First-principles data

rev-vdW-DF2 on r2SCAN+rVV10 geometries predicts that one Ne atom in organosilicate glass (SiCOH) with CH3/Si = 2/3 (Si27C18O45H54 model) (diffusion bottleneck in a single cell, its center 1.88 Å from the closest atom of the guest-free glass, closest contact d(Ne–H) = 2.09 Å) (remark: not checked against measurements; the glass is a bond-switching model) has a percolation barrier for permeation through the glass, measured from the free gas of 0.30 eV and a diffusion energy barrier ΔE_diff (top of the easiest pathway through the glass, with the lowest-energy site as zero) of 0.39 eV. r2SCAN on r2SCAN+rVV10 geometries predicts that one CO molecule in densified glassy SiO2 (in the ring of 8 Si and 8 O forming one cell's limiting constriction, whose centre lies 1.67 Å from the nearest atom of the undistorted network, shortest contact 2.42 Å for C···O) (remark: not checked against measurements; the glass is a bond-switching model) has a percolation barrier for permeation through the glass, measured from the free gas of 1.91 eV and a diffusion energy barrier ΔE_diff (top of the easiest pathway through the glass, with the lowest-energy site as zero) of 1.84 eV. rev-vdW-DF2 on r2SCAN+rVV10 geometries gives one CO2 molecule in P-doped amorphous SiO2 (PSG) with eight Si atoms for every P atom (simulation cell Si32P4O74) (bottleneck geometry for a single cell: centre to nearest atom of the empty glass 2.21 Å, ring composition 8 Si, 2 P and 10 O, shortest guest–glass separation C···O 2.60 Å) (remark: not checked against measurements; the glass is a bond-switching model) a percolation barrier for permeation through the glass, measured from the free gas of 0.70 eV and a diffusion energy barrier ΔE_diff (top of the easiest pathway through the glass, with the lowest-energy site as zero) of 1.01 eV. PBE0-D3(BJ) on r2SCAN+rVV10 geometries predicts that one Ne atom in hydrogenated a-SiC containing 42 atom % H (Si40C44H60 supercell) (diffusion bottleneck in a single cell, its center 1.71 Å from the closest atom of the guest-free glass, closest contact d(Ne–H) = 1.93 Å) (remark: not checked against measurements; the glass is a bond-switching model) has a percolation barrier for permeation through the glass, measured from the free gas of 0.51 eV and a diffusion energy barrier ΔE_diff (top of the easiest pathway through the glass, with the lowest-energy site as zero) of 0.52 eV.